First-principles data

Q: What does PBEsol + Boltzmann transport with a constant mean free path give for Ca2Li2O10Ta3 (I4/mmm, No. 139) (cell and coordinates from the r²SCAN meta-GGA) (remark: the same calculation in r2SCAN missed its lab check; so anisotropic that a polycrystal's value can lie far from the mean; numerically unsure, as it hardly conducts in one direction)?
A: The weak-field ordinary Hall coefficient at 295 K with the magnetic field along the a axis is -30.1 ×10⁻¹⁰ m³/C, the weak-field ordinary Hall constant at 295 K for a c-axis field (positive if hole-like) is -13.3 ×10⁻¹⁰ m³/C and the ordinary Hall effect (OHE) coefficient averaged over orientations at 295 K (weak field, negative for electrons) is -24.5 ×10⁻¹⁰ m³/C.